1. 1T-vanadium dibromide, 2D slab, 1L: HSE06+D3 (remark: not the ground state) theoretical bandgap 4.01 eV
2. Pt5Ag [Cmmm], (100) surface, 7.9 Å film: BEEF-vdW (remark: doubtful: it includes the strain energy of another functional's geometry) γ_surf 1.60 J/m²